Simulation summary

polar-phase HfO2 containing an isolated tin atom at chemical potential Δμ(O) = −3 eV by HSE06 (remark: Fermi level 2 eV below the conduction edge) => E_form 0.513 eV